HSE predicts that a nitrogen substitutional on oxygen (NO) in monoclinic ZrO2 in P21/c (charge +2, spin 1/2, on the O site with 3 Zr at a mean 2.09 Å, about C1 symmetry, nucleus: Zr with 7 O at 2.03 to 2.29 Å, 3.12 Å from the atom with the most spin) (remark: the isotropic part lacks core polarization) has an anisotropic component (A∥ − A_iso)/2 of the ⁹¹Zr hyperfine tensor of -2.98 MHz.